Tutton salt K2Zn(SeO4)2·6H2O | HSE06 | theoretical lowest direct bandgap: 6.09 eV | theoretical band gap in the presence of spin-orbit coupling: 6.09 eV | ρ_calc: 2.51 g/cc | energy relative to the most stable decomposition products: -9 meV/atom